DFT results

At the r2SCAN+U level, LaMo$_2$O$_6$ (P2$_1$) shows a K/μ of 2.84, a longitudinal acoustic velocity of 5.85 km s⁻¹, a shear wave velocity of 2.87 km s⁻¹, an average speed of sound of 3.22 km s⁻¹, a Debye temperature T$_D$ of 398 K and a glass limit of κ$_{lat}$ of 1.1 W m-1 K-1.
At the r²SCAN level, SrLa7Cu3ZnO16 (P1) shows a K/μ of 2.00, a longitudinal acoustic velocity of 5.67 km s⁻¹, a shear wave velocity of 3.11 km s⁻¹, an average speed of sound of 3.47 km s⁻¹, a Debye temperature T$_D$ of 433 K and a glass limit of κ$_{lat}$ of 1.2 W m-1 K-1.
At the r²SCAN level, Y2Rh3IrSi4 (P-4m2) shows an incompressibility of 170 GPa.
At the r²SCAN level, BiIn$_2$MnS$_6$ (P$\bar{1}$) shows a site-averaged Mn spin moment (incl. induced contributions) of 4 Bohr magnetons.
At the r2SCAN+rVV10 level, Br$_8$Ca$_4$Hg (C2/m) shows an atomic volume of 33.5 A^3/atom.
At the r²SCAN level, PdPtTa (Ama2) shows a ρ × λ (worst axis) of 16.4 ×10⁻¹⁶ Ω m².
At the r2SCAN+rVV10 level, KNdS$_2$ (R$\bar{3}$m) shows a shear modulus μ of 29.0 GPa, a Young modulus of 71.8 GPa, a Poisson's ratio σ of 0.24, a calculated density of 3.74 g/cc, a bulk modulus under hydrostatic loading of 44.8 GPa and an A$_U$ of 0.54.
According to r2SCAN+rVV10, BaS$_2$Sr (P4/mmm) has a barium electric field gradient (V$_{zz}$) of 0.00 ×10²¹ V/m², a strontium electric field gradient (V$_{zz}$) of -0.111 ×10²¹ V/m², an EFG asymmetry parameter η at the Sr site of 0.00, an absolute value of the nuclear quadrupole coupling constant of strontium of 0.817 MHz and a position of the highest-frequency peak in the strontium NQR spectrum of 0.136 MHz.